We ran RPBE//r²SCAN+rVV10 on the reaction NH3(g) + CH3* → NH2* + CH4(g) (exchange with a surface group; the molecule's H atom bonds to the surface group's C atom, and the rest of the molecule stays on the surface) at a surface Ga atom on (0001) surface of GaN with hydrogen coverage outside the reaction site and a single scandium atom in the nearest like top-layer position not bonded to that site (H on three top atoms in four, a neighbouring Ga bears H, 1.05 nm² cell) (remark: not checked against measurements; includes a rearrangement after desorption; the surface rearranged as it relaxed) and found that its desorption energy of the gaseous product is -0.67 eV. We ran ωB97M-V//r²SCAN+rVV10 on the reaction Mg(C5H5)2(g) + H* → MgC5H5* + C5H6(g) (exchange with a surface group; the molecule's C atom bonds to the surface group's H atom, and the rest of the molecule stays on the surface) at a surface N atom on H-covered (000-1) surface of AlN (H on three top atoms in four, 1.00 nm² cell) (remark: not checked against measurements; includes a rearrangement after desorption) and found that its desorption energy of the gaseous product is -0.32 eV.